DFT results

Calculations on the initial uptake of tricarbonyl(trimethylenemethane)ruthenium after the inhibitor benzaldehyde (100 Pa; a layer with a one-molecule gap in each cell wherever it stays) on clean (0001) surface of ruthenium in comparison with amorphous SiO2 bearing 4.1 OH per square nanometer (precursor at 10 Pa) with transition-state theory on optB88-vdW//r2SCAN+rVV10 (no better than guessing on published processes) (remark: r2SCAN+rVV10 missed its lab check on sticking probabilities; first steps on ideal surfaces, not a film's selectivity; one patch of a glass that a learned potential made; the limits are for a further step that takes 1 s or no time; the reference surface relaxed to a lower form; the slab has a lower form; this approach missed its lab check on selectivity; uptake on Ru(0001) may be too high) yield a minimum log10 ratio of the uptake rate on Ru(0001) to that on SiO2 at 250 °C of 1.0, a minimum log10 ratio of the uptake rate on Ru(0001) to that on SiO2 at 350 °C of 0.9, an upper limit of log10 of the uptake rate on Ru(0001) over that on SiO2 at 250 °C of 3.3 and an upper limit of log10 of the uptake rate on Ru(0001) over that on SiO2 at 350 °C of 4.8.